LiNbO3-type SnZnO3 (R3c, rhombohedral), (11-20) slab
functional: G0W0@r²SCAN, with the vacuum from r²SCAN
E_vac − E_VBM at the G0W0 level: 9.11 eV
EA (G0W0): 5.54 eV

lithium titanium oxide (Li2TiO3) (C2/m, monoclinic), (1 0 -1) slab
functional: band alignment in G0W0 (on r²SCAN's bands)
E_vac − E_VBM at the G0W0 level: 7.45 eV
E_vac − E_CBM (G0W0, most stable face): 2.20 eV